Computed values

According to SevenNet-l3i5 (machine-learned potential), an As dopant on an O site (site 1 of 4) in CdZn3O4 (space group P2_1, monoclinic) (substituted fraction x = 1/16) has a substitution energy of 4.25 eV. According to DFT-PBEsol, P substituting for O in Ni2GeO4 (space group Fd-3m) (1 in 32) has a substitution energy of 3.64 eV. At the PET-OMAD-S (machine-learned potential) level, a Si dopant on a Ga site (site 1 of 3) in Mg2CuGa8 (space group Cmmm, orthorhombic) (substituted fraction x = 1/24) shows a substitution energy of 0.46 eV. At the DFT-r2SCAN level, an As dopant on a S site in Mg2Zn2STe3 (space group Pm, monoclinic) (substituted fraction x = 1/4) shows a substitution energy of 2.61 eV. According to AM05, Re substituting for Nb in A15 Nb3Al (space group Pm-3n) (1 in 24) (remark: doubtful: it includes the strain energy of another functional's geometry) has a substitution energy of -0.20 eV. At the DFT-r2SCAN level, a Bi dopant on a Ti site in NiCr2TiO6 (space group R3, rhombohedral) (substituted fraction x = 1/4) shows a substitution energy of 7.69 eV. At the DFT-HSE06 level, an Ag dopant on a Ca site in BaCa2MgSi2O8 (space group P-3, trigonal) (substituted fraction x = 1/6) (remark: doubtful: it includes the strain energy of another functional's geometry) shows a substitution energy of 7.96 eV. At the DFT (LDA) level, an Au dopant on a Cr site in A15 Cr3Ge (substituted fraction x = 1/24) (remark: doubtful: it includes the strain energy of another functional's geometry) shows a substitution energy of 2.70 eV.